| Crystal | Case | Functional | Remark | Solution energy (taking up bixbyite In2O3 and giving off monoclinic HfO2) [eV per In] |
|---|---|---|---|---|
| slab model of the orthorhombic Pca21 HfO2 (001) surface (free-standing, 6 cation layers) | P ∥ c, 1×2 supercell of area 52 Å², 2 OH⁻/H⁺ adsorbate pairs on the +/− polar faces, 2 In on Hf sites plus 1 V_O, dopants in the first cation layer at the + face | r2SCAN+rVV10 | not checked against measurements; includes a lasting rearrangement of the host | -0.018 |